gas-phase fragmentation of precursor ion RuBr(CO)3⁺ to product ion RuBr(CO)2⁺ and neutral CO by ωB97M-V//ωB97X-D3(BJ) (remark: not checked against measurements) => dissociation energy at 0 K 1.77 eV
gas-phase fragmentation of precursor ion Re(OH)3⁺ to product ion Re(OH)2⁺ and neutral OH by ωB97M-V//ωB97X-D3(BJ) (remark: not checked against measurements; includes a large, rough spin-orbit shift; a ground state's spin is unsure) => dissociation energy at 0 K 4.04 eV
gas-phase fragmentation of TiFCl2⁺ to Cl⁺ and neutral TiFCl by ωB97M-V//ωB97X-D3(BJ) (remark: not checked against measurements) => dissociation energy at 0 K 8.30 eV
the gas-phase dissociation Mo(EtCp)2H2⁺ → Mo(EtCp)H2 + EtCp⁺ by ωB97M-V//ωB97X-D3(BJ) (remark: not checked against measurements; a ground state's spin is unsure) => dissociation energy at 0 K 6.88 eV
gas-phase dissociation Ir(Me-amd)(CO)2⁺ → Ir(Me-amd)(CO)⁺ + CO, Me-amd: N,N'-dimethylacetamidinato by ωB97M-V//ωB97X-D3(BJ) (remark: not checked against measurements) => dissociation energy at 0 K 2.15 eV
unimolecular decomposition SiCl(OSiH3)⁻ → Cl + Si(OSiH3)⁻ in vacuum by ωB97M-V//ωB97X-D3(BJ) (remark: not checked against measurements) => dissociation energy at 0 K 4.68 eV
gas-phase dissociation GeMe2(OH)2⁺ → GeMe(OH)2⁺ + CH3 by ωB97M-V//ωB97X-D3(BJ) (remark: not checked against measurements) => dissociation energy at 0 K 0.77 eV
gas-phase Te-atom loss from the Te(OH)⁺ cation to form OH⁺ by ωB97M-V//ωB97X-D3(BJ) (remark: not checked against measurements) => dissociation energy at 0 K 6.97 eV
gas-phase fragmentation of the Si2H3⁻ anion to SiH2⁻ and neutral SiH, parent molecule: disilenyl radical by ωB97M-V//ωB97X-D3(BJ) (remark: not checked against measurements) => dissociation energy at 0 K 3.44 eV
the gas-phase dissociation Mg(OH)(OEt)⁺ → Mg(OH) + OEt⁺ (rearranged) by ωB97M-V//ωB97X-D3(BJ) (remark: not checked against measurements) => dissociation energy at 0 K 1.32 eV
gas-phase dissociation Ge(OEt)3⁻ → Ge(OEt)2⁻ + OEt by ωB97M-V//ωB97X-D3(BJ) (remark: not checked against measurements; a structure keeps a stray imaginary mode) => dissociation energy at 0 K 3.83 eV
the gas-phase dissociation Rh(C2H4)(CO)⁺ → Rh(CO) + C2H4⁺ by ωB97M-V//ωB97X-D3(BJ) (remark: not checked against measurements; unsure, as CCSD(T) disagrees; a ground state's spin is unsure) => dissociation energy at 0 K 4.20 eV
dissociation of WH2Cl⁻ into WHCl and H⁻ in the gas phase by ωB97M-V//ωB97X-D3(BJ) (remark: not checked against measurements) => dissociation energy at 0 K 3.74 eV
dissociation of TiH3Cl⁻ into TiH3 and Cl⁻ in the gas phase by ωB97M-V//ωB97X-D3(BJ) (remark: not checked against measurements) => dissociation energy at 0 K 2.85 eV
gas-phase fragmentation [HOCl]⁻ (weakly associated fragments) → [ClO]⁻ + H by ωB97M-V//ωB97X-D3(BJ) (remark: not checked against measurements) => dissociation energy at 0 K 3.75 eV
dissociation of PO2H⁻ into P(O)H and O⁻ in the gas phase by ωB97M-V//ωB97X-D3(BJ) (remark: not checked against measurements) => dissociation energy at 0 K 5.43 eV
gas-phase dissociation AsH2(NHtBu)⁺ → AsH(NHtBu)⁺ + H by ωB97M-V//ωB97X-D3(BJ) (remark: not checked against measurements; the ion is at best metastable) => dissociation energy at 0 K 1.64 eV
the gas-phase dissociation AlBr3(NCMe)⁻ → AlBr3⁻ + MeCN, NCMe: acetonitrile by ωB97M-V//ωB97X-D3(BJ) (remark: not checked against measurements) => dissociation energy at 0 K 1.06 eV
the gas-phase dissociation HfCp2Br⁻ → HfCpBr⁻ + Cp by ωB97M-V//ωB97X-D3(BJ) (remark: not checked against measurements) => dissociation energy at 0 K 4.36 eV
gas-phase fragmentation of the BCl2(NH2)⁻ anion to BCl2⁻ and neutral NH2 by ωB97M-V//ωB97X-D3(BJ) (remark: not checked against measurements; the ion is at best metastable; a dipole-bound anion wouldn't show in this basis) => dissociation energy at 0 K 3.71 eV
fragmentation of gaseous PBr⁺ to P⁺ and neutral Br by ωB97M-V//ωB97X-D3(BJ) (remark: not checked against measurements) => dissociation energy at 0 K 4.14 eV
gas-phase dissociation TiCl3(OtBu)⁻ → TiCl2(OtBu) + Cl⁻ by ωB97M-V//ωB97X-D3(BJ) (remark: not checked against measurements) => dissociation energy at 0 K 2.63 eV
gas-phase dissociation SnCpCl3⁺ → SnCpCl2 + Cl⁺ by ωB97M-V//ωB97X-D3(BJ) (remark: not checked against measurements) => dissociation energy at 0 K 8.12 eV
gas-phase dissociation C2F5CH=CH2⁻ (much stretched) → CH2CHCF2CF2⁻ (as loosely held pieces) + F, parent molecule: 3,3,4,4,4-pentafluoro-1-butene by ωB97M-V//ωB97X-D3(BJ) (remark: not checked against measurements; the ion is at best metastable; a dipole-bound anion wouldn't show in this basis) => dissociation energy at 0 K 3.40 eV
gas-phase dissociation Sc(vinyl)Cl2⁻ (rearranged) → ScCl2 + C2H3⁻ by ωB97M-V//ωB97X-D3(BJ) (remark: not checked against measurements; unsure, as CCSD(T) disagrees) => dissociation energy at 0 K 4.09 eV
gas-phase dissociation Mo(NtBu)(OH)2⁺ → Mo(OH)2 + NtBu⁺ (rearranged) by ωB97M-V//ωB97X-D3(BJ) (remark: not checked against measurements) => dissociation energy at 0 K 3.95 eV
gas-phase fragmentation of ScCl2(NCO)⁺ to Cl⁺ and neutral ScCl(NCO) by ωB97M-V//ωB97X-D3(BJ) (remark: not checked against measurements) => dissociation energy at 0 K 7.56 eV
dissociation of HfOF⁻ into HfO and F⁻ in the gas phase by ωB97M-V//ωB97X-D3(BJ) (remark: not checked against measurements) => dissociation energy at 0 K 4.29 eV
unimolecular decomposition C6HF5⁻ → H + C6F5⁻ in vacuum, parent molecule: pentafluorobenzene by ωB97M-V//ωB97X-D3(BJ) (remark: not checked against measurements) => dissociation energy at 0 K 2.08 eV
gas-phase dissociation TiMeF⁺ → TiF⁺ + CH3 by ωB97M-V//ωB97X-D3(BJ) (remark: not checked against measurements) => dissociation energy at 0 K 2.39 eV
fragmentation of gaseous HfFCl⁺ to HfCl⁺ and a neutral F atom by ωB97M-V//ωB97X-D3(BJ) (remark: not checked against measurements; spin-contaminated) => dissociation energy at 0 K 6.14 eV
fragmentation of gaseous MoF3Cl3⁺ to MoF2Cl3⁺ and a neutral F atom by ωB97M-V//ωB97X-D3(BJ) (remark: not checked against measurements) => dissociation energy at 0 K 1.69 eV